W on Ga's site near the interface of amorphous Al2O3 on β-Ga2O3(-201) (site 7.0 Å deep in the β-Ga2O3 layer from interface 1) was studied in r2SCAN (remark: one site in one model), where its ε(+3/+2) above the β-Ga2O3 valence band maximum equals 1.20 eV and its ε(+2/+1) above the β-Ga2O3 valence band maximum equals 2.27 eV.
an O vacancy with 2 N in place of 2 O beside it near the interface of amorphous SiO2 on β-Ga2O3(-201) (site 1.0 Å deep in the β-Ga2O3 layer from interface 1) was studied in TASK (remark: one site in one model; a metastable level in HSE06; the same calculation in HSE06 missed its lab check), where its ε(-1/-2) above the β-Ga2O3 valence band maximum equals 3.23 eV.